DFT results

r2SCAN meta-GGA run on V₅Se₂S₆ (C2/m) finished: elastic stiffness C11 = 105 GPa, elastic stiffness C12 = 31.9 GPa, elastic stiffness C13 = 40.7 GPa, elastic stiffness C22 = 157 GPa, elastic stiffness C23 = 42.8 GPa, elastic stiffness C33 = 161 GPa
r2SCAN meta-GGA run on Bi₃O₄F (R3̄m) finished: m_e* (DOS) = 2.5 m₀, effective conduction band density of states (300 K) = 9.9e+19 cm^-3, CB1–CB2 separation = 1.12 eV, m_h* = 2.5 m₀, hole DOS mass m_dh = 4.2 m₀, effective valence band density of states (300 K) = 2.2e+20 cm^-3